Computed values

HSE06 predicts that Tl5S2I [P4/mbm] has a theoretical Eg of 0.7 eV. r2SCAN+rVV10 predicts that tetragonal CsRb₃PtH₄ [I4mm] has a theoretical Eg of 1.8 eV. DD-r2SCANH with spin-orbit coupling predicts that Na2LiNbS4 [I-4] has a theoretical Eg of 4.3 eV. HSE06 gives monoclinic Y₂Ti₃MoO₁₂ [P2₁] a theoretical Eg of 3.7 eV. r²SCAN predicts that monoclinic ScZr₃S₆ [C2/m] has a theoretical Eg of 0.0 eV. HSE06 predicts that monoclinic SrPbB₈O₁₄ [Pm] has a theoretical Eg of 6.3 eV. r2SCAN+rVV10 gives trigonal RbNaCd₂Sb₂ [P3̄m1] a theoretical Eg of 0.1 eV. G0W0 with spin-orbit coupling gives NaIO3 [R3c] a theoretical Eg of 4.9 eV. HSE06 gives triclinic Hg₃Sb₂F₁₂ [P1̄] a theoretical Eg of 2.7 eV. HSE06 gives monoclinic Sr₄Ga(CN₂)N₃ [P2₁/c] a theoretical Eg of 2.6 eV. HSE06 with spin-orbit coupling gives orthorhombic KAg₂As [Pmmn] a theoretical Eg of 0.0 eV. HSE06 predicts that cubic B₃AsSe₆ [Pa3̄] has a theoretical Eg of 3.2 eV. G0W0 with spin-orbit coupling gives Na2SnTeO6 [P21/c] a theoretical Eg of 3.7 eV. r²SCAN gives hexagonal Zr₅NiPb₃ [P6₃/mcm] a theoretical Eg of 0.0 eV. PBE predicts that rhombohedral Th₆Pd₅Au₃ [R3] has a theoretical Eg of 0.0 eV. r2SCAN+D4 predicts that orthorhombic LiWSbO₆ [Pbcn] has a theoretical Eg of 2.2 eV. HSE06 gives monoclinic CsPO₂S [P2₁/c] a theoretical Eg of 5.6 eV. r²SCAN predicts that chalcopyrite CdSiAs₂ has a theoretical Eg of 1.1 eV. Experiment gives it a band gap of 1.52 eV (chalcopyrite, 300 K, direct, undoped). HSE06 gives KNbN2 [Pna21] a theoretical Eg of 2.9 eV. HSE06 predicts that rhombohedral PbSnF₄ [R3̄m] has a theoretical Eg of 4.5 eV. In the lab, PbSnF4 (fluorite, Fm-3m) shows a band gap of 3.5 eV (quenched to room temperature). r2SCAN+rVV10 predicts that monoclinic BaP₃ [C2/m] has a theoretical Eg of 0.1 eV. r²SCAN gives tetragonal YZrGe [I4/mmm] a theoretical Eg of 0.0 eV. r²SCAN predicts that sulvanite Cu₃NbTe₄ [P4̄3m] has a theoretical Eg of 1.1 eV. HSE06 gives trigonal Li₃LaSb₂ [P3̄m1] a theoretical Eg of 0.4 eV. HSE06 predicts that rhombohedral RbSbB₆O₁₂ [R3̄] has a theoretical Eg of 6.5 eV. HSE06 predicts that zinc-blende AlP [F4̄3m] has a theoretical Eg of 2.3 eV. When it is measured, the band gap is 2.42 eV (zincblende, 300 K, indirect). r2SCAN+D4 gives monoclinic ZrTiS₄ [P2/m] a theoretical Eg of 0.6 eV. r2SCAN+rVV10 predicts that tetragonal NaMnAs [P4/nmm] has a theoretical Eg of 0.9 eV. HSE06 predicts that rhombohedral KAuF₂ [R3̄m] has a theoretical Eg of 4.2 eV. r²SCAN predicts that tetragonal ZrO(SO₄) [P4/nmm] has a theoretical Eg of 4.2 eV. HSE06 gives monoclinic ThTiBr₈ [Cm] a theoretical Eg of 3.1 eV. DD-r2SCANH with spin-orbit coupling predicts that orthorhombic BaSrTi₂O₆ [Pmm2] has a theoretical Eg of 4.0 eV. In experiments on Ba0.5Sr0.5TiO3 (alloy, Pm-3m), the optical gap is 3.96 eV (film).